{"compound": "CClBr3⁻(g) → CClBr2⁻(g) + Br(g)", "method": "ωB97M-V//ωB97X-D3(BJ)", "remark": "not checked against measurements", "0 K dissociation energy [eV]": 1.46}
{"compound": "gas-phase O-loss channel [POF2]⁺ → [PF2]⁺ + O", "method": "ωB97M-V//ωB97X-D3(BJ)", "remark": "not checked against measurements", "0 K dissociation energy [eV]": 3.78}
{"compound": "the gas-phase dissociation AcOMe⁺ → CH3C(O)OCH2⁺ + H", "system": "parent molecule: methyl acetate", "method": "ωB97M-V//ωB97X-D3(BJ)", "remark": "not checked against measurements", "0 K dissociation energy [eV]": 1.26}
{"compound": "the gas-phase dissociation BBr3(thf)⁻ (in loosely held pieces) → BBr2(thf)⁻ (as loosely held pieces) + Br", "system": "thf: tetrahydrofuran", "method": "ωB97M-V//ωB97X-D3(BJ)", "remark": "not checked against measurements", "0 K dissociation energy [eV]": 3.35}
{"compound": "gas-phase dissociation TiCl(OMe)3⁺ → Ti(OMe)3⁺ + Cl", "method": "ωB97M-V//ωB97X-D3(BJ)", "remark": "not checked against measurements", "0 K dissociation energy [eV]": 1.55}
{"compound": "gas-phase dissociation AlCl2(NEt2)⁺ → AlCl2⁺ + NEt2", "method": "ωB97M-V//ωB97X-D3(BJ)", "remark": "not checked against measurements", "0 K dissociation energy [eV]": 3.67}
{"compound": "the gas-phase dissociation SnH3F⁺ (rearranged) → SnH2F⁺ + H", "method": "ωB97M-V//ωB97X-D3(BJ)", "remark": "not checked against measurements", "0 K dissociation energy [eV]": 2.13}
{"compound": "RhH(PF3)4⁻(g) → Rh(PF3)4⁻(g) + H(g)", "method": "ωB97M-V//ωB97X-D3(BJ)", "remark": "not checked against measurements", "0 K dissociation energy [eV]": 0.37}
{"compound": "the gas-phase dissociation AlI⁺ → Al⁺ + I", "method": "ωB97M-V//ωB97X-D3(BJ)", "remark": "not checked against measurements", "0 K dissociation energy [eV]": 0.58}
{"compound": "the gas-phase dissociation InMe3(OMe2)⁻ (in loosely held pieces) → InMe2(OMe2)⁻ (as loosely held pieces) + CH3", "method": "ωB97M-V//ωB97X-D3(BJ)", "remark": "not checked against measurements; the ion is at best metastable; a dipole-bound anion wouldn't show in this basis", "0 K dissociation energy [eV]": 1.71}
{"compound": "the gas-phase dissociation SnCl2I⁻ → SnClI⁻ + Cl", "method": "ωB97M-V//ωB97X-D3(BJ)", "remark": "not checked against measurements", "0 K dissociation energy [eV]": 4.24}
{"compound": "gas-phase dissociation InCl(NMe2)⁺ (in loosely held pieces) → In(NMe2)⁺ + Cl", "method": "ωB97M-V//ωB97X-D3(BJ)", "remark": "not checked against measurements", "0 K dissociation energy [eV]": 4.00}
{"compound": "the gas-phase dissociation SiOFBr⁻ → SiOF⁻ + Br", "method": "ωB97M-V//ωB97X-D3(BJ)", "remark": "not checked against measurements", "0 K dissociation energy [eV]": 2.35}
{"compound": "gas-phase dissociation NiCp(OH)⁺ → Ni(OH)⁺ + Cp", "method": "ωB97M-V//ωB97X-D3(BJ)", "remark": "not checked against measurements; spin-contaminated", "0 K dissociation energy [eV]": 3.58}
{"compound": "gas-phase dissociation SnMe(NMe2)2⁻ → Sn(NMe2)2 + CH3⁻", "method": "ωB97M-V//ωB97X-D3(BJ)", "remark": "not checked against measurements", "0 K dissociation energy [eV]": 2.91}
{"compound": "reaction PF3⁺(g) → PF2(g) + F⁺(g)", "method": "ωB97M-V//ωB97X-D3(BJ)", "remark": "not checked against measurements", "0 K dissociation energy [eV]": 11.68}